DFT results

DFT (PBEsol) predicts that a single W adatom on Mo(110) under 1.5% of biaxial tension (remark: the same calculation in r2SCAN+rVV10 missed its lab check on metal adatoms) has an adsorption energy referenced to the isolated gas-phase atom (negative if bound) of -7.378 eV. RPBE//rev-vdW-DF2 gives the dissociation of adsorbed CH$_{2}$C(O)CHC(CH$_{2}$)O into adsorbed CH$_{2}$C(O)CHC(CH)O and H on Ir(100) (remark: not checked against measurements) a reaction energy for separately adsorbed reactants and products of -0.08 eV. DD-RSH-CAM predicts that Nb$_{Al}$ in Ga$_{7}$AlAs$_{8}$ (F$\bar{4}$3m) (ordered alloy) has a shortest Nb–As separation, defect charge +1 of 2.50 Å, a Nb dopant offset from the lattice site at q = +1 of 0.07 Å, a shortest Nb–As separation, defect charge 0 of 2.52 Å and a Nb dopant offset from the lattice site at q = 0 of 0.03 Å. r2SCAN meta-GGA gives the N$_{O}$–B$_{Mg}$ complex in B1 MgO (charge 0, Cs symmetry, local vibrational mode: the highest of 4, shared by the defect's B and N) (remark: its lab check passed, but had no case like this) a ν$_{harm}$(¹⁵N) − ν$_{harm}$(¹⁴N) for isotopic substitution of the defect N of -13.7 cm⁻¹ and an isotopic shift Δν in the harmonic approximation (¹⁰B relative to ¹¹B at the B atom of the defect) of 38.0 cm⁻¹. HSE06 ΔSCF gives an O atom (bonded to 3 Al at 1.77 to 1.80 Å; 2.2 Å from the defect's centre; 2.7 Å into the amorphous Al2O3 from the interface) at an O vacancy (charge +2; 1.7 Å into the amorphous Al2O3 from the interface) in a stack of Al$_{2}$O$_{3}$/cation-terminated In$_{0.5}$Ga$_{0.5}$As(001) (remark: atoms' shifts narrowly missed their lab check; one small model of the interface; the alloy is an ordered stand-in) an E$_{B}$(O 1s, with defect) − E$_{B}$(O 1s, same atom without defect) of 2.01 eV. PBEsol ΔSCF on r2SCAN+rVV10 geometries gives an O atom (in MoO2; bonded to Mo) of the adsorbed product of the step O-H* + O-MoO2Cl* → (O)2MoO2* + HCl (earlier: MoO2Cl2 binds at O-H and loses Cl as HCl) on OH-terminated m-HfO$_{2}$(001) (7.6 bridging OH nm⁻²) (adsorption density 0.95 nm⁻²) (remark: not checked against measurements; the product may have lower forms) an O 1s XPS chemical shift referenced to the O atom bonded to Mo in the free MoO$_{2}$Cl$_{2}$ molecule of -2.64 eV. r2SCAN meta-GGA gives Mg at the Cu(111)/C-terminated 3C-SiC($\bar{1}$$\bar{1}$$\bar{1}$) coincidence interface (one impurity atom per 0.72 nm², near-coincidence match of 13:9 surface cells, in-plane rotation 13.9°, misfit accommodated by straining SiC -1.4% and -1.4%) (remark: this method missed its lab check; an idealized interface, with no sites tried inside the SiC) a ΔW$_{sep}$ per solute atom (Rice-Wang), solute on the Cu fracture surface, negative for embrittlement of 0.46 eV and a work of separation with solute minus that without, per area (solute on the Cu side of the fracture) of 0.10 J m-2. rev-vdW-DF2 predicts that Rh(cod)* + O* ⟶ Rh(cyclo[CCH$_{2}$CH$_{2}$CHCHCH$_{2}$CH$_{2}$CH])* + OH* over rhodium(100) (cod: 1,5-cyclooctadiene) has a stretched C-H bond length in the TS geometry (bond breaking) of 1.34 Å, a H-O bond length in the transition state (forming bond) of 1.36 Å, an absolute value of the transition-state imaginary frequency, frozen slab of 1341 cm⁻¹, a net atomic Bader charges summed over the adsorbate in the transition state of -0.45 e and a zero-point vibrational energy correction to the forward reaction barrier of -0.18 eV. PBEsol on r2SCAN geometries gives dissolved Ga in WC (P-6m2) (rich limits set by the pure elements or spontaneous vacancies, ignoring other compounds) (remark: the same calculation in r2SCAN missed its lab check) an equilibrium activation energy for diffusion by the W vacancy mechanism, relative to its most stable site (W-rich limit) of 9.50 eV, an equilibrium E$_{a}$ for C-vacancy-assisted diffusion from the ground-state site, W-rich of 5.47 eV, an equilibrium E$_{a}$ for W-vacancy-assisted diffusion from the ground-state site, C-rich of 9.00 eV and an equilibrium activation energy for diffusion by the C vacancy mechanism, relative to its most stable site (C-rich limit) of 6.94 eV. DD-PBE0 predicts that F on O's site in amorphous In-Ga-Zn oxide (In:Ga:Zn = 1:4:1) (at an O site originally bonded to Ga at 1.91 Å, Zn at 1.92 Å, In at 2.44 Å) (remark: a learned potential made the glass; not checked against measurements; one site in one model) has a Fermi level, counted upwards from the conduction band minimum, at which the ion takes two electrons and parts into a neutral O vacancy and a distant ion (charge +1) of -0.03 eV. r2SCAN molecular dynamics predicts that the O primary knock-on atom (PKA) in InGaZnO$_{4}$ (layered, Ga/Zn-ordered structure, axes b < a < c, bonded to 2 Ga and 2 Zn, 182-atom cell at 0 K, kicked about 3° off [-100], 58° from pointing at a bonded neighbour, on a line that passes 0.5 Å from the Ga atom 3.9 Å ahead, one trajectory after a recoil of 24.8 eV) (remark: may be off, as a trajectory didn't conserve energy well) has a recoil atom displacement after 27.81 fs of 2.72 Å, a recoil atom displacement after 41.12 fs of 2.60 Å, a recoil atom displacement after 62.54 fs of 3.66 Å, a recoil atom displacement after 94.19 fs of 4.27 Å, a recoil atom displacement after 138.45 fs of 4.13 Å and a recoil atom displacement after 207.8 fs of 3.89 Å. r2SCAN meta-GGA gives an In atom (with a share of the trapped electrons; neighbours O at 2.13, 2.19, 2.19 and 2.22 Å; nearest metal In at 3.01 Å; 1.68 Å from the defect) at an O vacancy (charge 0; the missing O was bonded to 3 In; nearest metals In at 1.7 Å, In at 1.9 Å, In at 2.0 Å, In at 3.6 Å and Zn at 3.7 Å) in amorphous InGaZnO_x (In/Ga/Zn molar ratio 3/1/1) (remark: not checked against measurements; a learned potential made the glass; with the core hole its sign may differ) an initial-state In 1s core-level binding energy shift relative to the In average in the defect-free film of 0.53 eV and an In 1s binding energy shift in the initial-state approximation, relative to the same atom without the defect of 0.54 eV. r2SCAN+rVV10 predicts that the reaction O-H* + SnCl2 → O-SnCl* + HCl (first ligand exchange) on hydroxylated rutile SnO$_{2}$ (110) surface with terminal and bridging OH densities of 4.7 and 4.7 nm⁻² respectively (1.29 nm² slab cell) (remark: this method missed its lab check on barriers; a lower path may exist; other bonds change too; sensitive to the slab's thickness) has an activation energy from the adsorbed state of 0.92 eV and an overall reaction barrier, maximum energy rise from any state to a subsequent state, including product desorption of 1.33 eV. HSE06 hybrid DFT gives H$_{i}$ in cubic Sc$_{2}$O$_{3}$ (Ia$\bar{3}$) (M$_{tot}$ = 0 μ_B at q = +1, M$_{tot}$ = 1 μ_B at q = 0) (remark: one charge is never the lowest (negative U); such energies were too low in their lab check) a vertical defect-to-conduction-band transition energy, initial charge 0 of 5.39 eV and a vertical emission energy for radiative capture of a hole by the defect in charge state 0 of 0.32 eV. PBEsol ΔSCF on r2SCAN+rVV10 geometries predicts that a C atom (bonded to 3 H and C; one of 2 alike) of intact adsorbed acetylacetone (enol) on pristine palladium (111) substrate (adsorption density 0.95 nm⁻²) (remark: its lab check passed, but had no case like this) has a C 1s binding energy (referenced to the Fermi level, calibrated to one measured line) of 284.22 eV. r2SCAN meta-GGA gives the (10$\bar{1}$3) symmetric tilt grain boundary about [1$\bar{2}$10] in h.c.p. Ru (loading along the GB normal at 0 K, no Poisson relaxation, 44-site bicrystal cell, narrowest dimension 2.7 Å, GB separation 13 Å, cutoff 450 eV, strain from clean bicrystal length L$_{0}$, σ > 0 in tension) a normal stress σ$_{n}$ (ε = 0%) of -0.2 GPa, a normal stress σ$_{n}$ (ε = 3%) of 16.0 GPa, a normal stress σ$_{n}$ (ε = 6%) of 28.1 GPa, a normal stress σ$_{n}$ (ε = 9%) of 36.2 GPa, a normal stress σ$_{n}$ (ε = 9.75%) of 37.4 GPa and a normal stress σ$_{n}$ (ε = 10.5%) of 36.1 GPa. rev-vdW-DF2 gives an antiparallel bilayer of CdI2-type PbBr2 in AbC AcB stacking (sites lettered from the bottom, anions in capitals) (remark: not checked against measurements; sensitive to the choice of valence shells) a vertical distance between the nearest atomic planes of adjacent layers of 2.954 Å. optB88-vdW//rev-vdW-DF2 predicts that the reaction AlI3* → AlI2* + I* on Al/Ir-terminated IrAl(110) precovered with 3.9 Al per nm² (1.02 nm² cell) (remark: the same calculation in rev-vdW-DF2 missed its lab check on clean surfaces' barriers; it may split as it lands) has an E$_{a}$ from the adsorbed reactant of 0.05 eV. DD-PBE0 on HSE06 geometries predicts that the Mn$_{Ga}$–F$_{N}$ complex in wurtzite GaN (charge -1, spin 5/2, about C1 symmetry, nucleus: Ga with 3 N at 1.96 to 2.03 Å and 1 F at 2.13 Å, 3.17 Å from the atom with the most spin) (remark: the isotropic part lacks core polarization) has an A$_{iso}$(⁶⁹Ga) of 30.1 MHz and a ⁶⁹Ga anisotropic hyperfine parameter b (A∥ = a + 2b) of 1.28 MHz. ωB97M-V/C-PCM//B3LYP-D4 predicts that Si–O bond cleavage by aqueous H$_{2}$F$_{3}$⁻ in the low-k organosilicate cluster model Si(CH$_{3}$)$_{2}$(OH)-OSiH$_{3}$ (extra explicit waters: 3, etchant: 1 M, mechanism: associative) (remark: this method missed its lab check) has a Gibbs energy of activation at 25 °C taken as the largest increase from the reactants or any preceding minimum of 78.8 kJ/mol and a log10 of the Eyring rate constant per bond (s⁻¹) at 25 °C and 1 M etchant of -1.0. HSE06 on r2SCAN geometries predicts that a Zn atom (bonded to 4 O at 1.93 to 2.00 Å) in amorphous InGaZnO_x (In/Ga/Zn molar ratio 1/3/6) (defect-free, melt-quenched sample 5) (remark: such values missed their lab check; a learned potential made the glass) has a C_Q(⁶⁷Zn) of 20.4 MHz. HSE06 hybrid DFT gives Cd$_{Ge}$ in Ge-I (at the measured lattice, charge -1, spin 1/2, about Cs symmetry, nucleus: Ge with 3 Ge at 2.42 to 2.43 Å and 1 Cd at 2.58 Å, with the most spin) (remark: probably depends on the cell's size; sensitive to the k-mesh) a net unpaired spin inside the atomic Voronoi polyhedron of 0.209 electrons, a site-projected net spin of s character (PAW sphere) of 0.011 electrons, a N$_{p}$↑ − N$_{p}$↓ in the atom's PAW sphere of 0.116 electrons and an integrated d spin density inside the atomic PAW sphere of 0.001 electrons. ωB97M-V/SMD//B3LYP-D4 predicts that the aqueous oxidation of the Ga-P bond of Ga(OH)2(H2O)-PH2 (a cluster model of GaP) by H2O2 (no further explicit waters, etchant at 1 mol/L, multistep oxidation) (remark: this method missed its lab check; B3LYP-D4 and ωB97M-V disagree, so the saddle may be misplaced; probably too high, as this functional overestimates saddles with a long O-O bond; the metal has fewer neighbors than in many solids, so may react far more easily than its film; the metal may hold too few waters; ωB97M-V's barriers on metals are below measured ones) has a gas-phase electronic contribution to the activation free energy at 25 °C of 14.3 kJ/mol, an implicit solvation contribution to the free energy barrier at 25 °C of 45.7 kJ/mol, a contribution of the zero-point energy change to the free energy of activation at 25 °C of -3.6 kJ/mol, a finite-temperature enthalpy correction to the Gibbs free energy barrier (without ZPVE) at 25 °C of -1.8 kJ/mol and a −TΔS‡ at 25 °C of 44.5 kJ/mol. r2SCAN+rVV10 predicts that Pca21-phase Hf$_{0.5}$Zr$_{0.5}$O$_{2}$ with strontium on 3.12% of its cation sites, 1.56% of its O sites vacant to compensate and a further 3.12% vacant without compensation (fully relaxed, single Zr$_{16}$Hf$_{15}$SrO$_{61}$ SQS) has a mass per unit volume of 8.025 g/cm3 and an effective polar phonon frequency ω$_{eff}$ of 299 cm⁻¹.